crystal & symmetry & functional & result \\
\hline
CuF$_{2}$ & Pbcn & r2SCAN shifted to the HSE06 gap & n$_{a}$(589 nm) 1.66; b-axis refractive index at 589 nm 1.70; real part of the refractive index for E ∥ c at 589 nm 1.57 \\
Rb$_{2}$ZnF$_{6}$ & Fm-3m & r²SCAN & shortest Zn–F bond length 1.87 Å; shortest Rb–F bond length 3.01 Å \\
SrCdInGa$_{2}$ & I-4m2 & r²SCAN & mean Bader charge on strontium atoms 1.38 e; mean Bader charge on cadmium atoms -0.18 e; mean Bader charge on indium atoms -0.10 e; mean Bader charge on gallium atoms -0.55 e \\
CaBiO$_{3}$ & R3 & r²SCAN & Bi 6s orbital occupancy per atom 1.4; occupied Bi 6s band centre relative to the VBM -8.86 eV; Bi 6p orbital occupancy per atom 1.2; occupied Bi 6p band centre relative to the VBM -4.02 eV; O 2p orbital occupancy per atom 5.1; occupied O 2p band centre relative to the VBM -2.41 eV \\
WNiIr$_{2}$ & I4/mmm & r²SCAN & formation energy from the elements -0.25 eV per atom \\
Ti$_{4}$AgZn & P4/mmm & r²SCAN & shear modulus μ 58.7 GPa; tensile modulus 152 GPa; Poisson's ratio ν 0.29; calculated density 6.09 g cm⁻³; incompressibility K 122 GPa; universal elastic anisotropy index 2.7 \\
K2NbI2Br4 & C2/m & r2SCAN+rVV10 & VB1–VB2 splitting in the spin channel of the VBM 1.02 eV \\
Cs$_{2}$HgPtCl$_{6}$ & I4/mmm & r2SCAN+rVV10 & average volume of cesium atoms by Bader partitioning 38.4 Å^3; average volume of mercury atoms by Bader partitioning 21.3 Å^3; average volume of platinum atoms by Bader partitioning 18.7 Å^3; average volume of chlorine atoms by Bader partitioning 29.6 Å^3 \\